Computed values

When the reaction O-H* + ZrCp(NMe2)3 → O-Zr(C5H5)(NMe2)2* + HNMe2 (first ligand exchange) on hydroxylated ZrO₂(1̄11) (monoclinic) with 2.3 terminal OH, 2.3 bridging OH and 2.3 H₂O per square nanometre (1.33 nm² cell) is calculated with rev-vdW-DF2//r2SCAN+rVV10 (remark: r2SCAN+rVV10 missed its lab check on barriers; a lower path may exist; includes a rearrangement after desorption), the overall energy barrier including desorption (largest rise from any state to a later one) is 0.19 eV.

We ran HSE06-D3(BJ)//r2SCAN+rVV10 on the etch step *OH + *OH → *O + H2O(g) (H2O forming from OH and a neighbouring OH; once the site has reacted with 2 HBr) on amorphous HfO₂ at zero adsorbate coverage (1.19 nm² cell) (remark: not checked against measurements; a higher saddle may lie on the way; one patch of a glass that a learned potential made; the initial surface may have a lower form) and found that its overall barrier including desorption (largest rise from any state to a later one) is 1.70 eV.

We ran HSE06-D3(BJ)//r2SCAN+rVV10 on the reaction O-H* + O-AlCl2* → (O)2AlCl* + HCl (later ligand exchange; following O-H* + AlCl3 → O-AlCl2* + HCl; the grafted Al is bonded to one O and one OH of the surface) on hydroxyl-terminated hexagonal La₂O₃(0001) with a surface OH density of 10.0 nm⁻² (1.20 nm² cell) (remark: r2SCAN+rVV10 missed its lab check on barriers; the products lie above the transition state; the saddle covers only part of the step) and found that its overall energy barrier including desorption (largest rise from any state to a later one) is 2.34 eV.

We ran RPBE//r2SCAN+rVV10 on the ligand transfer F* + HI → I* + HF, which hands I to a top Zn atom (originally bonded to 4 F and 1 O) on F-terminated wurtzite ZnO(101̄0) with 11.9 F/nm² (1.34 nm² cell) (remark: r2SCAN+rVV10 missed its lab check on barriers; a more strongly bound state lies off this path; the surface is metastable, as it has a lower form) and found that its overall barrier including desorption (largest rise from any state to a later one) is 0.51 eV.